Within rev-vdW-DF2, the band of the C-H stretch of CH3 bonded to N (the 3rd highest in wavenumber of 5 such; one mode per cell) at the reacting site after the step Hf(NMe2)4 → Hf(NMe2)3* + NMe2* on adsorbate-free Ru(0001) (lateral cell size 1.0 nm²) (remark: not checked against measurements; the product may have lower forms) is found to have an infrared intensity I_⊥ (per cell, field perpendicular to the surface plane) of 1.3 km/mol. The band of the antisymmetric N-C stretch of CH3 bonded to N (mixed with the rock of CH3 bonded to N; bend of OH bonded to Si; the lower in wavenumber of 2 such; one mode per cell) at the reacting site before the step O-Hf(C5H5)(NMe2)2* → O-HfH(C5H5)(NMe2)* + MeN=CH2 (earlier: HfCp(NMe2)3 binds at O-H and loses NMe2 as HNMe2) on α-cristobalite SiO2(101) with 4.9 single silanols per nm² (1.6 nm² cell) was studied in DFT (PBEsol) (remark: not checked against measurements), where its infrared intensity I_⊥ (per cell, field perpendicular to the surface plane) equals 0.5 km/mol. The band of the bend of CH bonded to two C and Hf (the 4th highest in wavenumber of 5 such; 5 modes per cell) at the reacting site after the step N-H* + Hf(MeCp)2Me(OMe) → N-Hf(MeCp)2(OMe)* + CH4 on β-Si3N4(0001) with surface densities of 6.0 nm⁻² for NH2 and 6.0 nm⁻² for NH (lateral cell size 1.5 nm²) was studied in r2SCAN+rVV10 (remark: not checked against measurements; the product may have lower forms), where its infrared intensity I_⊥ (per cell, field perpendicular to the surface plane) equals 37 km/mol. The band of the Si-H stretch of SiH bonded to three Si (one mode per cell) at the reacting site before the step Si-H* + HfCl4 → Si-Cl* + HfHCl3 on Si(100)-(2×1), with one H on each dimer atom (1.2 nm² cell) was studied in rev-vdW-DF2 (remark: not checked against measurements), where its infrared intensity I_⊥ (per cell, field perpendicular to the surface plane) equals 17 km/mol. Within r2SCAN+rVV10, the band of the antisymmetric N-C stretch of CH3 bonded to N (mixed with the skeletal bend at Al bonded to four N; one mode per cell) at the reacting site after the step SiMe3(NMe2) → SiMe3* + NMe2* on bare AlN(10-10) (lateral cell size 0.9 nm²) (remark: not checked against measurements; the product may have lower forms) is found to have an infrared intensity I_⊥ (per cell, field perpendicular to the surface plane) of 0.3 km/mol. The band of the O-H stretch of hydrogen-bonded OH bonded to two Hf (the higher in wavenumber of 2 such; one mode per cell) at the reacting site after the step O-H* + MoO2Cl2 → O-MoO2Cl* + HCl on hydroxylated (-111) surface of monoclinic HfO2 with 2.3 terminal OH/nm² and 2.3 bridging OH/nm² (lateral cell size 1.3 nm²) was studied in r2SCAN+rVV10 (remark: not checked against measurements; the product may have lower forms), where its infrared intensity I_⊥ (per cell, field perpendicular to the surface plane) equals 24 km/mol. Within DFT (PBEsol), the band of the bend of GeH bonded to three Ge (2 modes per cell) at the reacting site before the step O-H* + MoO2Cl2 → O-MoO2Cl* + HCl on Ge(100)-2×1 saturated with one OH and one H per dimer (OH groups aligned on one side of the row) (lateral cell size 1.3 nm²) (remark: not checked against measurements) is found to have an infrared intensity I_⊥ (per cell, field perpendicular to the surface plane) of 0.3 km/mol. Within DFT (PBEsol), the band of the O-H stretch of hydrogen-bonded OH bonded to two Al (the 4th highest in wavenumber of 4 such; one mode per cell) at the reacting site before the step O-H* + O-MoF5* → (O)2MoF4* + HF (earlier: MoF6 binds at O-H and loses F as HF) on hydroxylated α-Al2O3(0001) slab bearing 15.3 bridging OH per square nanometer of surface (lateral cell size 1.4 nm²) (remark: not checked against measurements) is found to have an infrared intensity I_⊥ (per cell, field perpendicular to the surface plane) of 0.2 km/mol.